{"formula": "hexagonal lanthanum oxide", "case": "Zn_La center, charge +1, spin 1, about Cs symmetry, nucleus: La with 7 O at 2.30 to 2.70 Å, 2.7 Å from the atom with the most spin, mean of 2 alike", "xc": "r2SCAN on HSE06 geometries", "remark": "a lower, rearranged state exists; the isotropic part lacks core polarization", "isotropic ¹³⁹La hyperfine coupling a [MHz]": -2.68, "axial ¹³⁹La hyperfine coupling b (A∥ = a + 2b) [MHz]": 13.5}